DFT results

## N dangling bond (back-bonded to two Si) near the nitrided SiO2/Si(110) interface, 0.3 Å into the amorphous SiO2 from interface 2, total charge 0, reaction: N• + H2 → N-H + H
HSE06 + transition-state theory with a kT/h prefactor results
remark: one path at one site in one model; the released atom ends up bonded, not free; not checked against measurements
log10 of the zero-point-corrected forward rate per second (at 125 °C): 7.1
log10 of the zero-point-corrected forward rate per second (at 400 °C): 9.7
log10 of the zero-point-corrected reverse rate per second (at 125 °C): -4.8
log10 of the zero-point-corrected reverse rate per second (at 400 °C): 2.7

## a C dangling bond (backed by three Si) near the interface of SiO2 on the polar faces of 4H-SiC (model 2), 0.8 Å into the 4H-SiC from interface 2, the C face, (000-1), of 4H-SiC against SiO2, total charge 0, reaction: C• + H2 → C-H + H
r2SCAN+rVV10 + transition-state theory with a kT/h prefactor results
remark: one path at one site in one model; the same calculation in HSE06 missed its lab check
log10 of the zero-point-corrected forward rate per second (at 125 °C): 3.3
log10 of the zero-point-corrected forward rate per second (at 400 °C): 7.4
log10 of the zero-point-corrected reverse rate per second (at 125 °C): 5.2
log10 of the zero-point-corrected reverse rate per second (at 400 °C): 8.6

## regular In–O bond near the a-SiO2/a-InGaZnO4 interface (model 2), 0.4 Å into the amorphous SiO2 from interface 1, total charge 0, reaction: In-O + H2O → In-OH + H-O
HISS + transition-state theory with a kT/h prefactor results
remark: one path at one site in one model; the bonds that change differ from those named; an end point may not be fully relaxed; may include a change elsewhere in the stack; the start differs between HSE06 and r2SCAN; not checked against measurements
log10 of the zero-point-corrected forward rate per second (at 125 °C): -17.4
log10 of the zero-point-corrected forward rate per second (at 400 °C): -4.8

## SiO2/Si0.75Ge0.25(110) strained to Si, Si dangling bond (backed by three Si, a centre of the Pb family) near the interface, 0.9 Å into the Si0.75Ge0.25 from interface 1, total charge 0, reaction: Si• + H2 → Si-H + H
HSE06 + transition-state theory with a kT/h prefactor results
remark: one path at one site in one model; the released atom ends up bonded, not free; the reactants have a lower arrangement; this method missed its lab check
log10 of the zero-point-corrected forward rate per second (at 125 °C): 2.9
log10 of the zero-point-corrected forward rate per second (at 400 °C): 7.2